| formula | space group | functional | density ρ [g cm⁻³] | energy relative to the most stable decomposition products [meV per atom] | E_coh per atom [eV/atom] | DOS(E_F) [per eV per atom] |
|---|---|---|---|---|---|---|
| ScNi5 | P6/mmm | PBE | 7.26 | 7 | 4.94 | 0.87 |